Simulation summary

SrCu2Sn2 (C2/m) | DFT-PBEsol | density of states within about 0.2 eV of the Fermi level 0.398 states/eV per atom
cubic HfZrPd₄ (#216) | DFT-PBEsol (remark: without LO-TO splitting) | highest zone-center phonon frequency 328 cm-1
rhombohedral Ga₃BP₄ (#160) | DFT-PBEsol | volume 17.9 Å³/atom
cubic La₂NiZn (#225), in the Y₂NiZn lattice | DFT-PBEsol | net magnetic moment 0.00 μB/atom
orthorhombic NbV₃Ni₈ (#71) | MS-PBEl | density of states within about 0.4 eV of the Fermi level 0.626 states/eV per atom
rhombohedral CsCu₂BiCl₆ (#148), P = 1 GPa | DFT-PBEsol | mean electronic relative permittivity 3.736 | long-wavelength refractive index (mean over directions) 1.933 | birefringence (extraordinary less ordinary index) -0.348
tetragonal Cs₂CdO₂ (#139) | mBEEF (remark: doubtful) | hole mass (harmonic mean over directions) 2.264 m_e
monoclinic CdZn₃S₃Te (#8) | DFT-r2SCAN (remark: doubtful) | hole mass (harmonic mean over directions) 0.465 m_e
rhombohedral Zn₄SnTe₅ (#166) | HISS+SOC | theoretical band gap 0.00 eV
SbSBr (C2/m) | r2SCAN+D3(BJ) (remark: without LO-TO splitting) | highest zone-center phonon frequency 323 cm-1
tetragonal LaPdGa₂Si (#107) | MACE-MPA-0 (machine-learned potential) (remark: without LO-TO splitting) | highest zone-center phonon frequency 297 cm-1
monoclinic Ga₃PAsSb (#8) | DFT-PBEsol | volume 23.6 Å³/atom
tetragonal HfPd₆Zn (#123), ε_biax = +0.75% in the (001) plane | SevenNet-0 (machine-learned potential) | volume 15.9 Å³/atom
rhombohedral tin diselenide (#166) | rev-vdW-DF2 | theoretical band gap 0.22 eV; vs experiment: SnSe2 (CdI2 type (C6), P-3m1): band gap 1.0 eV (indirect)
HfNi2Si2 (I4/mmm), +2% uniaxial strain along [001] | DFT-PBEsol | volume 13.3 Å³/atom
cubic ZnTiIrGa (#216) | DFT-PBEsol | formation energy -0.52 eV/atom
trigonal TeAsBr (#156) | r2SCAN+D3(BJ) | mean electron effective mass 0.25 m_e
hexagonal aluminum diboride (#191), -0.5% [0001] uniaxial strain | DFT (LDA) | lowest optical phonon at the zone centre (negative if imaginary) 309.2 cm⁻¹
rhombohedral Ag₂Zn₃Al₃ (#155) | DFT-PBEsol | formation energy -0.04 eV/atom
cubic HfTiMoCu (#216) | MS1 | density of states within about 0.2 eV of the Fermi level 0.730 states/eV per atom | mean Fermi velocity 3.841 10⁵ m/s
zinc-blende GaAs (F-43m), +1.5% uniaxial strain along [001] | DFT-r2SCAN | theoretical band gap 0.85 eV; vs experiment: unstrained GaAs (F-43m): band gap 1.42 eV (300 K, bulk)
monoclinic sodium hydrogen selenide (#5) | DFT-PBEsol (remark: doubtful) | hole mass (harmonic mean over directions) 1.393 m_e
tetragonal barium indate (#123) | DFT-PBEsol | elastic constant C33 130.0 GPa | elastic constant C44 36.68 GPa | Poisson's ratio (Hill average) 0.383
tetragonal MgScTa (#107) | DFT-r2SCAN | resistivity times mean free path, ρλ (in the basal plane) 18.05 10⁻¹⁶ Ω m² | resistivity times mean free path, ρλ (along c) 73.90 10⁻¹⁶ Ω m²
monoclinic Al₂PAs (#11), in the Ga₂PAs lattice | DFT-HSE06 | theoretical band gap 0.89 eV
monoclinic NiAg₃In₂ (#10) | SevenNet-l3i5 (machine-learned potential) | lowest optical phonon at the zone centre (negative if imaginary) 62.50 cm⁻¹
Sn3Ge5 (P-4m2), -1.5% biaxial strain in the (110) plane | HISS (remark: doubtful) | theoretical smallest direct gap 0.369 eV
VGa (Cmcm), +1.5% biaxial strain in the (001) plane | DFT-r2SCAN | lowest optical phonon at the zone centre (negative if imaginary) -52.57 cm⁻¹
tetragonal MgInBr₂Cl (#123), +3% [110] uniaxial strain | LAK | theoretical band gap 3.25 eV
trigonal CsHf₂N₃ (#164) | DFT-r2SCAN (remark: without LO-TO splitting) | highest zone-center phonon frequency 631 cm-1
tetragonal BaPdGe₃ (#107) | MS0 | density of states within about 0.2 eV of the Fermi level 0.376 states/eV per atom
tetragonal CaLaNi (#107) | WC (remark: doubtful) | mean Fermi velocity 2.636 10⁵ m/s